Calculated properties

tetragonal WO3 (P4/ncc) by PBE => total energy with respect to the P1 structure -37.18 meV atom⁻¹
SiO2 (I41/amd) by r2SCAN (remark: doubtful: it includes the strain energy of another functional's geometry) => total energy with respect to the P1 structure 158.5 meV atom⁻¹